| formula | symmetry | method | hyperbolic bandwidth [eV] | mean imaginary part of the interband dielectric function from 800 to 2500 nm |
|---|---|---|---|---|
| CaY3Cu4 | R-3m | DFT (r2SCAN) | 0.00 | 26 |
| tetragonal Ca2Pd5Zn2Bi | #127 | DFT (r2SCAN) | 0.00 | 43 |
| Y2AgGa3 | Fmmm | DFT (r2SCAN) | 0.00 | 24 |
| tetragonal AgAu7In2Sn2 | #139 | DFT (r2SCAN) | 0.00 | 63 |
| tetragonal YbPb | #123 | DFT (r2SCAN) | 0.00 | 43 |
| tetragonal Y2RuRh | #123 | DFT (r2SCAN) | 0.00 | 26 |
| URe2 | Cmcm | DFT (r2SCAN) | 0.00 | 76 |
| Pt2CuAl | P4/mmm | DFT (r2SCAN) | 0.00 | 41 |
| monoclinic Ca2MgGa2 | #12 | DFT (r2SCAN) | 0.00 | 26 |
| Ba2MgZn3In4 | P-4m2 | DFT (r2SCAN) | 0.00 | 23 |
| hexagonal Y3Mg3IrCu2 | #189 | DFT (r2SCAN) | 0.00 | 39 |
| orthorhombic Ca2Pd2ZnAl | #72 | DFT (r2SCAN) | 0.00 | 38 |
| tetragonal Sr3Zn2In | #123 | DFT (r2SCAN) | 0.00 | 25 |
| Mg4ZnGa2 | R-3m | DFT (r2SCAN) | 0.00 | 24 |
| Ni2IrZn8 | Cmmm | DFT (r2SCAN) | 0.00 | 38 |
| Y3Ir2Si4 | C2/m | DFT (r2SCAN) | 0.00 | 30 |